First-principles data

Ni2PbPtO6 (R3); r2SCAN meta-GGA; density of states within about 0.4 eV of the Fermi energy: 0.182 states/eV per atom; highest spin magnetic moment among all atomic sites: 1.607 μ_B
La2RhPdGe4 (Amm2), (110) slab, d_slab = 4.6 Å; r2SCAN meta-GGA; surface energy γ: 1.18 J/m2
InAsS4 (I-4), Cd substituting for In, 1 in 5; vdW-DF-C09 (remark: doubtful: it includes the strain energy of another functional's geometry); ΔE_sub: 1.23 eV
ordered Sn0.5Ge6.5C (Cm), neutral vacancy on the Ge sublattice (site 13 of 13), 48-atom supercell, elemental reference states; HSE06 hybrid DFT (remark: doubtful: it includes the strain energy of another functional's geometry); formation energy: 0.75 eV
GaAl7P7As (Cm), neutral interstitial Li atom, 32-atom supercell, elemental reference states; PET-OMAD-S+D3(BJ) (machine-learned potential); formation energy: -0.84 eV
niobium(II) sulfide (P-3m1), vanadium substituting for Nb, 1 of 18 replaced; HSE06 hybrid DFT; ΔE_sub: 0.35 eV
Hg2Zn3Se3Te2 (Cm), (010) slab, d_slab = 4.2 Å; HSE06 hybrid DFT; calculated energy band gap: 2.57 eV
CaRhPtGa2 (P4/nmm), (100) surface, 6.4 Å film; r2SCAN meta-GGA; average nearest-neighbor distance ⟨dNN⟩: 2.562 Å; film thickness measured between the outermost atomic centers: 4.518 Å; closest atom–atom distance: 2.400 Å
ScHf2Al9 (P4/mmm), Ga substituting for Al (site 4 of 4), 1 of 36 replaced; HISS; density of states within about 0.4 eV of the Fermi energy: 0.297 states/eV per atom
MoPt4 (C2/m), Ni substituting for Pt, 1 of 24 replaced; HSE06 hybrid DFT; ΔE_sub: 0.37 eV
Ti6Ga2O (Fm-3m), neutral vacancy on the O sublattice, 36-atom supercell, elemental reference states; r2SCAN+D3(BJ); formation energy: 6.17 eV
D022 niobium trialuminide, As substituting for Nb, 20% As doping; DFT-LDA; density of states within about 0.4 eV of the Fermi energy: 0.257 states/eV per atom